Sb2Te3, sheet / EV93 / ionization energy: 4.61 eV
LaCoN3 [C2/m], (010) surface plane, film 4.0 angstroms in thickness / r²SCAN / ionization energy: 3.11 eV
MgCuAs, (11-20) film, about 8 Å thick (on the ordered crystal's own axes), with Zn for the outermost Mg / PBEsol / ionization energy: 4.57 eV
BeAg2SnTe4 [I-42m], (100) surface plane, film 15.1 angstroms in thickness / HSE06 / ionization energy: 5.23 eV
zinc-blende BP [F-43m], (110) surface, 9.6 Å film / HSE06 / ionization energy: 6.12 eV
LuCuO2 [R-3m], (11-20) surface plane, film 6.8 angstroms in thickness / r2SCAN+rVV10 / ionization energy: 4.22 eV
In2AlP3 [Cm], (010) surface plane, film 6.1 angstroms in thickness / HSE06 / ionization energy: 5.80 eV
MgAc2O4 [I4/mmm], (100) surface plane, film 9.8 angstroms in thickness / r2SCAN+D4 / ionization energy: 3.80 eV